Cd2Sn2As2PSb (C2) by DFT-PBEsol -> polycrystalline transverse sound velocity 2.045 km s⁻¹, Debye temperature (elastic) 222.6 K
Na2AgAuF8 (Fmmm) by DFT (LDA) -> polycrystalline transverse sound velocity 2.106 km s⁻¹, Debye temperature (elastic) 302.6 K
FeRuCuAl3 (I4/mmm) by PET-OMat-S (machine-learned potential) -> polycrystalline transverse sound velocity 3.641 km s⁻¹, Debye temperature (elastic) 514.2 K
Ga5NP4 (Imm2) by DFT-PBEsol -> polycrystalline transverse sound velocity 3.582 km s⁻¹, Debye temperature (elastic) 451.0 K
WNi2 (Immm) by DFT-r2SCAN -> polycrystalline transverse sound velocity 2.831 km s⁻¹, Debye temperature (elastic) 410.8 K
CaAg2SiS4 (I222) by DFT-PBEsol -> polycrystalline transverse sound velocity 1.840 km s⁻¹, Debye temperature (elastic) 226.4 K
Sc4InN5 (Immm) by DFT-PBEsol -> polycrystalline transverse sound velocity 5.185 km s⁻¹, Debye temperature (elastic) 757.1 K
Li2MgSiSe3S (P1) by DFT-PBEsol -> polycrystalline transverse sound velocity 2.146 km s⁻¹, Debye temperature (elastic) 253.6 K